Simulation summary

We ran PBEsol on Mg at the coincidence interface of Ir(111) with N-terminated TiN(111) (one solute atom per 1.02 nm², matched at 16:13 surface cells, rotated by 13.9°, TiN strained by 0.8% and 0.8%) (remark: the same calculation in r2SCAN missed its lab check; an idealized interface, with no sites tried inside the TiN) and found that its Rice-Wang change in the work of separation per solute atom (negative if embrittling) (solute on the Ir fracture surface) is -0.71 eV.
We ran r²SCAN with HSE06 band edges on chromium replacing cerium in ceria (ceric oxide) (Fm-3m) (remark: a charge may not be stable; less sure for a partly filled d or f shell; a lower state may be missing; r2SCAN misplaces the host's 4f levels; the carriers may be the host's own; the host's gap may be too narrow; this method missed its lab check) and found that its transition level above valence band (0/-2) is 3.42 eV and its transition level below conduction band (0/-2) is 0.21 eV.
When the gas-phase protolysis NiCp2 + CH3CH2OH → Ni(CH3CH2O)Cp + CpH is calculated with transition-state theory with Eckart tunneling on PW6B95-D3(BJ)//ωB97X-D3(BJ) (remark: the same calculation in ωB97M-V missed its lab check on rates), the log10 of the rate constant in cm³ molecule⁻¹ s⁻¹ (100 °C, high-pressure limit) is -28.3, the log10 of the rate constant in cm³ molecule⁻¹ s⁻¹ (200 °C, high-pressure limit) is -25.3, the log10 of the rate constant in cm³ molecule⁻¹ s⁻¹ (300 °C, high-pressure limit) is -23.4 and the log10 of the rate constant in cm³ molecule⁻¹ s⁻¹ (400 °C, high-pressure limit) is -22.0.
We ran LDA on a bilayer of BiTeCl (Cl-Bi-Te from the bottom) on BiTeCl (Te-Bi-Cl from the bottom) in AbC BcA stacking (bottom-up stacking notation, uppercase anions) (remark: not checked against measurements) and found that its valence band maximum relative to the vacuum above is -5.984 eV and its conduction band minimum relative to the vacuum above is -4.289 eV.
We ran harmonic transition-state theory on rev-vdW-DF2 on the bond-breaking step CH3CH(CH3)OH* → CH3CH(CH3)O* + hydrogen adatom on molybdenum (110) with a preadsorbed PF3 density of 3.6 nm⁻² (cell cross-section 1.12 nm^2) (remark: this method missed its lab check on clean surfaces' barriers; may be too fast, as any rise to the separated fragments isn't counted) and found that its log10 of the forward rate constant in s⁻¹ (200 °C) is 10.0, its log10 of the forward rate constant in s⁻¹ (300 °C) is 10.5 and its log10 of the forward rate constant in s⁻¹ (400 °C) is 10.9.
When one Ne atom on free-standing graphene with a trivacancy (translocation transition state) is calculated with r²SCAN+rVV10, the harmonic wavenumber of the guest with the sheet held still (highest mode) is 474 cm-1, the harmonic wavenumber of the guest with the sheet held still (2nd highest mode) is 309 cm-1 and the imaginary wavenumber along the path with the sheet held still is 217 cm-1.
When an O atom (bonded to 3 Ga; 3.19 Å from the defect) at an O vacancy (charge +2; the missing O was bonded to 3 Ga; nearest metals Ga at 1.7 Å, Ga at 2.1 Å, Ga at 2.8 Å, Ga at 3.1 Å and Ga at 3.6 Å) in amorphous Ga2O3 is calculated with r²SCAN (remark: such values missed their lab check; a learned potential made the glass; includes a lasting rearrangement of the glass), the quadrupole coupling C_Q of ¹⁷O is 2.85 MHz and the field-gradient asymmetry η is 0.42.
When Pt(CH3)2(cod) + Si2Cl6 → Pt(SiCl3)(CH3)(cod) + SiCl3CH3 in the gas phase (cod = 1,5-cyclooctadiene) (cod: 1,5-cyclooctadiene) is calculated with ωB97M-V//ωB97X-D3(BJ) (remark: not checked against measurements), the reaction enthalpy at 298 K is -162.6 kJ/mol, the Gibbs energy of reaction at 100 °C and 1 bar is -165.0 kJ/mol, the Gibbs energy of reaction at 200 °C and 1 bar is -166.1 kJ/mol, the Gibbs energy of reaction at 300 °C and 1 bar is -167.2 kJ/mol and the Gibbs energy of reaction at 400 °C and 1 bar is -168.5 kJ/mol.
When niobium trialuminide (I4/mmm) (D022 structure, uniaxial tension along [001] at a constant hydrostatic pressure of 4 GPa, all other stress components relaxed, stress and strain measured from the hydrostatic state) is calculated with PBEsol (remark: past the first instability in r2SCAN), the true tensile stress (at 17.5% tensile strain) is 32.7 GPa, the true tensile stress (at 20% tensile strain) is 34.4 GPa, the true tensile stress (at 22.5% tensile strain) is 35.4 GPa, the true tensile stress (at 25% tensile strain) is 35.9 GPa, the true tensile stress (at 27.5% tensile strain) is 35.9 GPa and the true tensile stress (at 30% tensile strain) is 35.6 GPa.
When a pair made of a vacant beryllium site and sodium replacing beryllium in alpha-beryllium monoxide (at the global minimum of its migration energy profile) is calculated with r²SCAN (remark: the pair may not be bound; not checked against measurements), the relaxation volume (charge -3, Fermi level at the valence band top) is 19.2 Å³ and the relaxation volume (charge -3, Fermi level at the conduction band bottom) is -4.5 Å³.
We ran HSE06-D3(BJ)//r²SCAN+rVV10 on the ligand transfer F* + TiCl4 → Cl* + TiFCl3, which hands Cl to a top Zr atom (originally bonded to 5 F and 3 O; already with 2 Cl in place of as many F) on surface-fluorinated monoclinic ZrO2(-111) (F coverage: 18.0 atoms/nm²) (1.33 nm^2 surface supercell) (remark: r2SCAN+rVV10 missed its lab check on barriers; a lower path may exist; other bonds change too; the products lie above the transition state; the saddle covers only part of the step; the starting surface has a lower form; the surface is metastable, as it has a lower form) and found that its transition-state energy (relative to the separated reactants) is -0.51 eV.
When a pair made of a vacant aluminum site and magnesium replacing aluminum in theta-aluminum(III) oxide (charge -1, spin 3/2, on the Al site with 4 O at a mean 1.77 Å and the Al site with 6 O at a mean 1.93 Å, about Cs symmetry, nucleus: Al with 6 O at 1.85 to 1.95 Å, part of the defect, 3.6 Å from the atom with the most spin) is calculated with DD-PBE0 on HSE06 geometries (remark: the ground state is unsure; the isotropic part lacks core polarization), the isotropic ²⁷Al hyperfine coupling a is -3.63 MHz and the axial ²⁷Al hyperfine coupling b (A∥ = a + 2b) is -0.26 MHz.
When m-phase HfO2 (P21/c) containing yttrium at 12.5% and tungsten at 6.25% of all cations (unstressed, disorder represented by a single Hf26Y4W2O64 quasirandom cell) is calculated with HSE06, the mean static permittivity (at fixed strain) is 18.5, the lowest principal static permittivity (at fixed strain) is 14.9, the middle principal static permittivity (at fixed strain) is 19.3 and the highest principal static permittivity (at fixed strain) is 21.3.
We ran r²SCAN on r²SCAN+rVV10 geometries on a C atom (bonded to H and 2 C, and to 2 Co of the surface) of intact adsorbed MgCp2 on bare Co(0001) slab (surface coverage 1.19 nm⁻²) (remark: partly dissociated, with a bond stretched by over 18%; at best metastable, as a reacted form is lower) and found that its Bader charge of C (ground state) is -0.30 e, its Bader charge of C (with the core hole, counting its charge) is -1.22 e and its adsorbate's gain of Bader electrons with the core hole (which overstates the charge transfer) is 0.70.
When a pair made of calcium replacing aluminum and calcium replacing aluminum in aluminium nitride (charge +1, spin 3/2, about C1 symmetry, nucleus: N with 3 Al at 1.90 to 1.94 Å and 1 Ca at 2.22 Å, 3.82 Å from the atom with the most spin) is calculated with r²SCAN on HSE06 geometries (remark: the ground state is unsure; in a test radical the isotropic part was over 25% off the all-electron value), the isotropic ¹⁴N hyperfine coupling a is 14.0 MHz and the axial ¹⁴N hyperfine coupling b (A∥ = a + 2b) is 11.2 MHz.
We ran rev-vdW-DF2 on the reaction Ni(acac)* → Ni* + acac* on Ni/Si-terminated NiSi(010) (axes b < a < c) (acac: acetylacetonate) (remark: this method puts whole depositions too far uphill) and found that its reaction energy (each species adsorbed separately) is -1.33 eV.
We ran r²SCAN on a free-standing (110) slab, 0.72 nm thick, of AlSc (Pm-3m) (at 300 K, for charge transport in the [1-10] direction in a slab of 3 atomic planes) (remark: not checked against measurements) and found that its ballistic conductance per width (Fermi level shifted by -0.2 eV) is 5.95 G₀/nm, its ballistic conductance per width (Fermi level shifted by -0.1 eV) is 5.99 G₀/nm, its ballistic conductance per width (Fermi level shifted by +0.1 eV) is 5.12 G₀/nm and its ballistic conductance per width (Fermi level shifted by +0.2 eV) is 5.06 G₀/nm.
When an In atom (bonded to 4 O; 3.63 Å from the defect) at an O vacancy (charge 0; the missing O was bonded to 3 In; nearest metals In at 1.8 Å, In at 1.9 Å, In at 2.2 Å, Zn at 3.4 Å and Zn at 3.5 Å) in amorphous indium zinc oxide with an atomic In:Zn ratio of 5:1 is calculated with LAK on r²SCAN geometries (remark: such values missed their lab check, which had only other elements; a learned potential made the glass; it may ionize in a larger cell; includes a lasting rearrangement of the glass), the quadrupole coupling C_Q of ¹¹⁵In is 265 MHz.
When GaN (P63mc) with Al on 6.25% of the Ga sites (2.7×10²¹ cm⁻³) (periodic array of neutral dopants, at the undoped r2SCAN lattice, no spin-orbit coupling) is calculated with TASK on r²SCAN geometries (remark: not checked against measurements), the band velocity relative to the undoped band's (corrected for the array's band folding, conduction band, at the level that one electron per dopant would reach) is 0.99, the spectral weight kept by the unfolded band (conduction band, at the level that one electron per dopant would reach) is 99 %, the share of the band on Al (conduction band, at the level that one electron per dopant would reach) is 0.6 % and the share of the band on the replaced atom before doping (conduction band, at the level that one electron per dopant would reach) is 2.3 %.
When sodium replacing indium in indium monophosphide (spin-polarized, total moment 0 μB at charge state 0 and 1 μB at charge state -1) is calculated with HSE06 (remark: the spin is unsure; from an extrapolated curve; such values missed their lab check), the relaxation energy (charge 0, from the geometry of charge -1) is 0.74 eV and the relaxation energy (charge -1, from the geometry of charge 0) is 1.66 eV.
We ran r²SCAN on an O atom (bonded to 1 In and 2 Ga; 3.85 Å from the defect) at interstitial H (charge -1; as a hydroxyl; nearest metals Zn at 2.3 Å, Ga at 2.3 Å, In at 2.5 Å, Ga at 2.8 Å and Ga at 3.0 Å) in a-In–Ga–Zn–O with cation ratio In:Ga:Zn = 1:4:1 (remark: not checked against measurements; a learned potential made the glass; metals trap two of the electrons, and in HSE06 such forms are almost never as stable as charge +1; without the cell's charged background, about 0.2 eV higher per unit of positive charge; with the core hole its sign may differ) and found that its initial-state O 1s binding-energy shift (relative to its element's mean in the defect-free film) is 0.01 eV and its initial-state O 1s binding-energy shift (relative to the same atom without the defect) is -0.02 eV.
When an In atom (bonded to 5 O at 2.04 to 2.32 Å) in a-In–Ga–Zn–O with cation ratio In:Ga:Zn = 2:3:1 (defect-free, melt-quenched sample 4) is calculated with HSE06 on r²SCAN geometries (remark: such values missed their lab check, which had only other elements; a learned potential made the glass), the quadrupole coupling C_Q of ¹¹⁵In is -58 MHz.
When the oxygen vacancy with 2 neighboring O replaced by 2 N near the interface between amorphous SiO2 and amorphous InGaZnO4 (model 2) (2.3 Å from interface 1 on the amorphous InGaZnO4 side) is calculated with TASK (remark: one site in one model; one charge is only metastable; the glass itself may hold the carrier; involves a charge at which two N have bonded as N2 or its anion; the defect moves or rebonds away from this site; a nearby site is lower; a lower state of another sort isn't counted; includes a wider rearrangement of the stack; an unsure charge correction; its depth differs with its charge; the same calculation in HSE06 missed its lab check), the transition level above valence band of amorphous InGaZnO4 (+5/+4) is 2.56 eV.
When the gas-phase protolysis TiF4 + PH3 → Ti(PH2)F3 + HF is calculated with ωB97M-V//ωB97X-D3(BJ) (remark: this method missed its lab check on activation energies), the activation enthalpy at 298 K (from separated reactants, singlet path) is 164.6 kJ/mol.